Within DFT (r2SCAN), an In atom (bonded to 5 O; 3.30 Å from the defect) at an O vacancy holding two H (charge 0; as two H on metals; the missing O was bonded to 2 In, 1 Ga and 1 Zn; nearest metals Zn at 2.0 Å, Ga at 2.4 Å, In at 2.5 Å, In at 2.5 Å and Ga at 3.3 Å) in low-density amorphous InGaZnO₄ (4.75 g/cm³) (remark: not checked against measurements; a learned potential made the glass; with the core hole its sign may differ) is found to have an In 1s XPS binding energy shift (initial-state approximation) referenced to the mean of all In sites in the defect-free film of -0.25 eV and an initial-state ΔBE(In 1s) vs. the same atom without the defect of 0.01 eV.